Simulation summary

[HSE06 on r²SCAN geometries] amorphous mixed oxide of indium, gallium and zinc in the atomic proportions 1:2:1, O atom (neighbours Ga at 1.89 Å (which has 4 O), Ga at 1.90 Å (4 O), Ga at 1.96 Å (3 O); 2.48 Å from the defect) at an O vacancy holding one H (charge 0; as H on metal; the missing O was bonded to 1 In, 1 Ga and 1 Zn; nearest metals Ga at 1.8 Å, Zn at 2.2 Å, In at 2.5 Å, Zn at 3.2 Å and Ga at 3.2 Å) (remark: not checked against measurements; a learned potential made the glass; this form is never the stable one in HSE06): isotropic ¹⁷O hyperfine coupling = -115 MHz, principal ¹⁷O hyperfine value (smallest in size) = -103 MHz, principal ¹⁷O hyperfine value (middle in size) = -103 MHz, principal ¹⁷O hyperfine value (largest in size) = -138 MHz
[r2SCAN] amorphous In-Ga-Zn oxide (In:Ga:Zn = 5:1:3), O atom (neighbours In at 2.08 Å (which has 4 O), In at 2.09 Å (5 O), In at 2.10 Å (6 O); 3.45 Å from the defect) at an O vacancy holding one H (charge 0; as H on metal; the missing O was bonded to 2 In and 2 Zn; nearest metals Zn at 2.0 Å, In at 2.1 Å, In at 2.1 Å, Zn at 3.2 Å and Zn at 3.5 Å) (remark: not checked against measurements; a learned potential made the glass; it may ionize in a larger cell; this form is never the stable one in HSE06): isotropic ¹⁷O hyperfine coupling = -48.1 MHz, principal ¹⁷O hyperfine value (smallest in size) = -39.4 MHz, principal ¹⁷O hyperfine value (middle in size) = -39.5 MHz, principal ¹⁷O hyperfine value (largest in size) = -65.3 MHz
[LAK on r²SCAN geometries] Ga-Zn-O in the amorphous phase (Ga:Zn at. ratio 1:2), O atom (neighbours Ga at 1.88 Å (which has 3 O), Zn at 1.93 Å (4 O), Zn at 2.00 Å (5 O), Zn at 2.09 Å (4 O); 2.92 Å from the defect) at an O vacancy holding one H (charge 0; as H on metal; the missing O was bonded to 1 Ga and 2 Zn; nearest metals Zn at 1.7 Å, Ga at 1.9 Å, Zn at 2.3 Å, Zn at 3.2 Å and Zn at 3.4 Å) (remark: not checked against measurements; a learned potential made the glass; it may ionize in a larger cell; this form is never the stable one in HSE06): isotropic ¹⁷O hyperfine coupling = -65.9 MHz, principal ¹⁷O hyperfine value (smallest in size) = -56.7 MHz, principal ¹⁷O hyperfine value (middle in size) = -57.1 MHz, principal ¹⁷O hyperfine value (largest in size) = -83.8 MHz
[r2SCAN] amorphous mixed oxide of indium, gallium and zinc in the atomic proportions 2:3:1, O atom (neighbours Ga at 1.83 Å (which has 3 O), Ga at 1.88 Å (4 O), In at 2.47 Å (6 O); 3.23 Å from the defect) at an O vacancy (charge +1; the missing O was bonded to 1 In and 2 Ga; nearest metals Ga at 1.8 Å, In at 2.0 Å, Ga at 2.2 Å, Zn at 3.0 Å and In at 3.2 Å) (remark: not checked against measurements; a learned potential made the glass; this form is never the stable one in HSE06): isotropic ¹⁷O hyperfine coupling = -46.4 MHz, principal ¹⁷O hyperfine value (smallest in size) = -36.1 MHz, principal ¹⁷O hyperfine value (middle in size) = -36.3 MHz, principal ¹⁷O hyperfine value (largest in size) = -66.8 MHz